Computed values

r2SCAN run on cubic scandium trialuminide in Pm-3m, L12 structure, in shear on (111) along [11-2], other stresses relaxed finished: d(Al–Sc) of the most stretched bond at shear strain γ = 17.5% = 3.194 Å, d(Al–Sc) of the most stretched bond at shear strain γ = 21% = 3.262 Å, d(Al–Sc) of the most stretched bond at shear strain γ = 22.8% = 3.296 Å, d(Al–Sc) of the most stretched bond at shear strain γ = 24.5% = 3.326 Å